Computed values

| compound | symmetry | case | functional | remark | result |
|---|---|---|---|---|---|
| OH-terminated amorphous InGaZnO4 (6.9 OH nm⁻²) | - | band of the rock of CH3 bonded to C (mixed with the skeletal bend at Al bonded to C and three O; the 4th highest in wavenumber of 4 such; one mode per cell) at the reacting site before the step O-AlMe(OiPr)* + H2O → O-Al(OH)(OiPr)* + CH4 (earlier: AlMe2(OiPr) monomer binds at O-H and loses Me as CH4), 1.2 nm² per periodic cell | rev-vdW-DF2 | not checked against measurements; one small patch, and a learned potential made the glass | infrared band strength per cell for out-of-plane polarisation 1.6 km/mol |
| wurtzite aluminium nitride | No. 186 | hafnium-boron pair (HfAl–BAl), most stable geometry for each charge state | DFT-HSE06 | the spin is unsure; not checked against measurements | hydrostatic strain-induced shift in formation energy for charge state q = -1 at ΔV/V = -1.5%, with E_F at the valence band maximum 105 meV; hydrostatic strain-induced shift in formation energy for charge state q = -1 at ΔV/V = +1.5%, with E_F at the valence band maximum -109 meV; ΔE_form (-2% biaxial strain, (001) plane, q = -1, E_F at VBM) 474 meV; ΔE_form (+2% biaxial strain, (001) plane, q = -1, E_F at VBM) -568 meV; strain-induced shift in formation energy for the lowest-energy defect orientation, uniaxial stress along [100], -1% strain, q = -1, E_F = E_VBM 32 meV; strain-induced shift in formation energy for the lowest-energy defect orientation, uniaxial stress along [100], +1% strain, q = -1, E_F = E_VBM -148 meV |
| freestanding Hf0.5Zr0.5O2 membrane with (001) faces and 6 cation layers, derived from the monoclinic P21/c polymorph | - | Hf/Zr alternating planes, 2×1 cell, bare surfaces, 1 Zn_Hf and 1 V_O per 53 Å² cell, dopants in the subsurface cation layer of the face whose vacuum level was lower before doping | LDA on r²SCAN+rVV10 geometries | the same calculation in r2SCAN+rVV10 missed its lab check | segregation energy from the film center, negative if favorable -0.710 eV per Zn |
| the reaction CH3OH* → CH3* + OH* on Mo(321) precovered with 1.2 PhEt per nm² | - | 1.67 nm² cell, PhEt: ethylbenzene | RPBE//rev-vdW-DF2 | the clean surface's cell may differ in width | coverage-induced shift of the transition-state energy from its clean-surface value, both relative to the gas phase 0.41 eV |
| Hf-site Zn near the a-HfO2/a-InGa3Zn2O8 interface | - | 5.6 Å into amorphous HfO2 from interface 2, site bonded to 7 O, E_F at the VBM of amorphous InGa3Zn2O8, vs hcp Zn and hcp Hf | HISS | one site in one model; includes a wider rearrangement of the stack; a hybrid's energy for a metal is a doubtful reference; not checked against measurements | E_form(q = -2) 13.23 eV |
| OH adsorbed on a bare TaC(100) slab | - | molecular adsorption, coverage 0.78 nm⁻² | r²SCAN+rVV10 | this method missed its lab check | ΔE_ads (negative means binding) -4.12 eV |
| hydroxylated tetragonal SrTiO3(001), SrO-ended, with 3.3 OH that bridge two Sr and 3.3 lattice OH per nm² | - | etch step HCl(g) → Cl (on 2 Sr) + H (on 1 OH), with the surface's Sr-O parted (HCl splitting its H-Cl bond, starting over Sr and O), 1.21 nm² cell | r²SCAN+rVV10 | the surface is metastable, as it has a lower form | ΔE_ZPE for the reaction, from isolated reactants to product 0.15 eV |
| α-cristobalite SiO2(101) at a coverage of 4.9 NH2 nm⁻² | - | band of the free N-H stretch of weakly hydrogen-bonded NH2 bonded to Hf and Si (one mode per cell) at the reacting site after the step N-H* + HfCl4 → N-HfCl3* + HCl, 1.6 nm² per periodic cell | DFT-PBEsol | not checked against measurements; one of several forms of this termination; the product may have lower forms | infrared band strength per cell for out-of-plane polarisation 11 km/mol |
| non-crystalline SiBCN with 8 atom % H (represented by Si28B24N54C8H10) | - | one NO molecule, at one cell's bottleneck, in a ring of 5 Si, 2 B and 7 N atoms, centred 1.27 Å from the nearest atom of the undisturbed glass, closest contact N to H 2.08 Å | r²SCAN on r²SCAN+rVV10 geometries | not checked against measurements; the glass is a bond-switching model; the search can miss sites where the gas takes an electron or reacts; for the intact gas, which may also react with the glass | percolation barrier for permeation through the glass, measured from the free gas 1.01 eV |
| bare Cu(100) | - | Si atom (in H8NSi3; bonded to 2 H and N, and to 4 Cu of the surface) of reacted trisilylamine (split into H8NSi3 (on Cu) and H (on Cu)), coverage 0.99 per nm² | PBEsol ΔSCF on r²SCAN+rVV10 geometries | not checked against measurements; other products may be lower | vacuum-referenced Si 2p3/2 BE shift (adsorbate-free substrate's work function added) from the gas-phase SiH3(NSi2H6) value for Si with bonds to 3 H and N -2.01 eV |
| ZrO2 with the monoclinic P21/c structure and dual cation substitution by Ge (3.12%) and Sn (3.12%) | - | fully relaxed, single Zr30GeSnO64 SQS | r²SCAN+rVV10 | - | mean static dielectric constant at fixed strain 19.7; smallest principal component of the clamped static dielectric tensor 16.2; intermediate principal static dielectric constant (strain-clamped) 20.2; highest principal static k value at fixed strain 22.6 |
| ordered Hf0.5Zr0.5O2 | No. 7 | vacancy-gallium pair (VO–GaHf), at an O site coordinated by 2 Hf and 1 Zr (mean distance 2.11 Å), magnetic moment 0 μB in charge state -1 and 1 μB in charge state -2 | HISS + one-dimensional multiphonon theory with HSE06 coupling | such values missed their lab check badly, and real capture can be far faster | σ_n(T = 300 K) for direct multiphonon capture of an electron at a defect of charge -1 1.6e-16 cm² |
| perovskite LaLuO3 | - | (111) film at -2% biaxial strain, space group P21/c | r²SCAN+rVV10 | not checked against measurements; 4f levels left out | proportion of the valence band edge derived from oxygen states 0.90; proportion of the valence band edge derived from lutetium states 0.07; fractional contribution of lanthanum to the conduction band edge 0.67; fractional contribution of lutetium to the conduction band edge 0.30 |
| clean, distorted cubic TaN(100) surface | - | C atom (bonded to 3 H and C; one of 4 alike) of intact adsorbed SiH2(NEt2)2, adsorbed at a surface density of 0.65 × 10¹⁴ per cm² | r²SCAN+rVV10 | the thin slab distorts; the surface is metastable, as it has a lower form | length of the C–H bond 1.09 Å; carbon–carbon bond length 1.52 Å; height z (z = 0 at the top heavy atom of the adsorbate-free surface) 3.8 Å |
| polar orthorhombic (Pca21) HfO2 with La on 3.12% of the cation sites and H on 1.56% of the anion sites | - | σ = 0, one Hf31LaO63H SQS supercell, coherent polarization reversal with polar/spacer layer exchange | DFT-PBEsol | the same calculation in r2SCAN+rVV10 missed its lab check; another path to the same state is lower; real films switch at far lower fields | intrinsic coercive field from the maximum slope of the switching path, forward 16.3 MV/cm; theoretical intrinsic coercivity from the steepest slope of the polarization-reversal path, backward 14.5 MV/cm |
| MgZnO2:Si (space group Pmc2₁) with Si substituting 6.25% of Mg, [Si_Mg] = 1.3×10²¹ cm⁻³ | - | ordered alloy, neutral dopants in a periodic supercell, undoped r2SCAN lattice parameters, without SOC | LAK on r²SCAN geometries | not checked against measurements | E_F − E_C 1.505 eV |